Calculated properties

formula & case & theory & remark & net N growth per cycle (100 °C) [atoms/nm²] & net Ta growth per cycle (100 °C) [atoms/nm²] & net N growth per cycle (200 °C) [atoms/nm²] & net Ta growth per cycle (200 °C) [atoms/nm²] \\
\hline
thermal ALD of TaN on N-terminated ε-TaN(10-11) from TaI5, then H2, then NH3 & doses: 10 Pa for 2 s then 100 Pa for 10 s then 100 Pa for 10 s, with 5 s purges & a mean-field microkinetic model on rev-vdW-DF2 (worse than guessing on published processes) & this model missed its lab check; the model lacks some of a nitride's states, so a lack of growth may be false; no growth of TaN; that may be false, as this functional puts deposition too far uphill & 0.00 & 0.00 & 0.00 & 0.00 \\